Crystal	Case	Functional	Remark	Result
aqueous conversion of [Sn(C3H2O4)2(H2O)2] (octahedral, singlet, ligand bound by 4 carboxyl O) to [Sn(C3H2O4)(C3H3O4)(OH)(H2O)] (octahedral, singlet, ligand bound by 4 carboxyl O, protonated at carboxyl O)	balanced by liquid water; ligand, in any protonation state: malonate	PBE0-D3(BJ)/SMD//B3LYP-D4 with no outer waters	not checked against measurements	standard Gibbs energy change at 25 °C 5.8 kJ mol⁻¹
outward diffusion of B at the Ru(10-11) surface	1.5 B atoms/nm², from its most stable site 2.15 to 4.3 Å deep to that up to 2.15 Å deep	r2SCAN+rVV10 + harmonic transition-state theory on rescaled rev-vdW-DF2 geometries and vibrations	not checked against measurements	log10 of the rate coefficient in 1/s at 200 °C -5.1; log10 of the rate coefficient in 1/s at 300 °C -1.9; log10 of the rate coefficient in 1/s at 400 °C 0.3